Simulation summary

LiMgPt$_{4}$ in P$\bar{6}$, hexagonal, under biaxial strain of +1.2% in the (0001) plane by GGA-PBEsol => lattice parameter a 4.797 Å, c-axis length 4.487 Å, mass per unit volume 15.07 g/cm3, avg. NN distance r$_{NN}$ 2.747 Å, minimum first-shell coordination distance d$_{min}$ of Mg 2.764 Å, longest Mg bond length in the first coordination shell 2.770 Å
Ni$_{2}$SeO in P4/mmm, tetragonal, at 7.5 GPa by GGA-PBEsol => lattice parameter a 3.213 Å, c-axis length 4.483 Å, mass per unit volume 7.618 g/cm3, avg. NN distance r$_{NN}$ 2.242 Å, minimum first-shell coordination distance d$_{min}$ of Se 2.242 Å, longest Se bond length in the first coordination shell 2.272 Å
HfZrSe2Te2, sheet, +1% uniaxial strain along a shortest lattice vector by GGA-PBE => lattice parameter a 3.867 Å, unit-cell parameter b 6.717 Å, avg. NN distance r$_{NN}$ 2.765 Å, thickness d from the bottommost to the topmost atom 3.726 Å, minimum first-shell coordination distance d$_{min}$ of Te 2.902 Å, longest Te bond length in the first coordination shell 2.914 Å
Zr$_{3}$TiN$_{4}$ in P4/mmm, tetragonal, under biaxial strain of +0.75% in the (001) plane by GGA-PBE => lattice parameter a 3.228 Å, c-axis length 9.000 Å, mass per unit volume 6.686 g/cm3, avg. NN distance r$_{NN}$ 2.206 Å, minimum first-shell coordination distance d$_{min}$ of N 2.176 Å, longest N bond length in the first coordination shell 2.324 Å
Dy$_{6}$Eu$_{4}$Si$_{17}$ in Imm2, orthorhombic by PBE+U => lattice parameter a 8.393 Å, unit-cell parameter b 19.62 Å, c-axis length 6.919 Å
InCuO in Aem2, orthorhombic, uniaxially strained by -3% along [100] by GGA-PBE => lattice parameter a 10.26 Å, unit-cell parameter b 6.629 Å, c-axis length 6.280 Å, mass per unit volume 6.047 g/cm3, avg. NN distance r$_{NN}$ 2.015 Å, minimum first-shell coordination distance d$_{min}$ of In 2.154 Å
ScFe10Si2 in Immm by GGA-PBE => lattice parameter a 4.717 Å, unit-cell parameter b 8.182 Å, c-axis length 8.260 Å
Fe$_{2}$Co$_{3}$Pt in Cmmm, orthorhombic, under biaxial strain of -3% in the (001) plane by GGA-PBE => lattice parameter a 4.044 Å, unit-cell parameter b 12.01 Å, c-axis length 3.030 Å, mass per unit volume 10.91 g/cm3, avg. NN distance r$_{NN}$ 2.468 Å, minimum first-shell coordination distance d$_{min}$ of Co 2.448 Å